r²SCAN+D3(BJ) run on β-krypton difluoride in P4₂/mnm, #136 finished: hole mass (harmonic mean over directions) = 2.253 m_e